Formula; Space group; Theory; Result
La2AuAl2; C2/m; r²SCAN; "mean Bader charge on lanthanum atoms 1.28 e; mean Bader charge on gold atoms -2.25 e; mean Bader charge on aluminum atoms -0.16 e"
Mg2AgIn; Pmm2; r²SCAN; "mean Bader charge on magnesium atoms 1.51 e; mean Bader charge on silver atoms -1.50 e; mean Bader charge on indium atoms -1.51 e"
Cs3NaNp3S8; R-3m; r²SCAN+rVV10; "mean Bader charge on cesium atoms 0.81 e; mean Bader charge on sodium atoms 0.86 e; mean Bader charge on neptunium atoms 2.05 e; mean Bader charge on sulfur atoms -1.18 e"
SrZn13; Fm-3c; r²SCAN; "mean Bader charge on strontium atoms 1.39 e; mean Bader charge on zinc atoms -0.11 e"
Ti2MnCo3; Cmmm; r²SCAN; "mean Bader charge on titanium atoms 1.34 e; mean Bader charge on manganese atoms 0.37 e; mean Bader charge on cobalt atoms -1.02 e"
FeAsO4; P3121; r²SCAN+U; "mean Bader charge on iron atoms 1.95 e; mean Bader charge on arsenic atoms 2.89 e; mean Bader charge on oxygen atoms -1.21 e"
Sr2Ag4Zn; P21/m; r²SCAN; "mean Bader charge on strontium atoms 1.38 e; mean Bader charge on silver atoms -0.64 e; mean Bader charge on zinc atoms -0.21 e"
LuCoSn; Pnma; r²SCAN; "mean Bader charge on lutetium atoms 1.54 e; mean Bader charge on cobalt atoms -0.64 e; mean Bader charge on tin atoms -0.90 e"
PdGaSi; F-43m; r²SCAN; "mean Bader charge on palladium atoms -0.99 e; mean Bader charge on gallium atoms 0.62 e; mean Bader charge on silicon atoms 0.37 e"
Ac2TiVO6; P21/c; r²SCAN+U; "mean Bader charge on actinium atoms 2.26 e; mean Bader charge on titanium atoms 2.30 e; mean Bader charge on vanadium atoms 1.61 e; mean Bader charge on oxygen atoms -1.40 e"
ScRu4Ga3; Pmmm; r²SCAN; "mean Bader charge on scandium atoms 1.50 e; mean Bader charge on ruthenium atoms -0.69 e; mean Bader charge on gallium atoms 0.42 e"
Nb14WPd; Cmmm; r²SCAN; "mean Bader charge on niobium atoms 0.16 e; mean Bader charge on tungsten atoms -0.89 e; mean Bader charge on palladium atoms -1.30 e"
La8P3Se4F; R-3m; r²SCAN+rVV10; "mean Bader charge on lanthanum atoms 1.56 e; mean Bader charge on phosphorus atoms -1.93 e; mean Bader charge on selenium atoms -1.45 e; mean Bader charge on fluorine atoms -0.91 e"
Sr2YCu2CrO8; P4/mmm; r²SCAN+U; "mean Bader charge on strontium atoms 1.65 e; mean Bader charge on yttrium atoms 2.23 e; mean Bader charge on copper atoms 1.12 e; mean Bader charge on chromium atoms 2.21 e; mean Bader charge on oxygen atoms -1.25 e"
ordered Ta1.5Nb1.5Pd; C2/m; r²SCAN; "mean Bader charge on tantalum atoms 0.33 e; mean Bader charge on niobium atoms 0.47 e; mean Bader charge on palladium atoms -1.20 e"
Mo2C; P-3m1; r²SCAN; "mean Bader charge on molybdenum atoms 0.75 e; mean Bader charge on carbon atoms -1.50 e"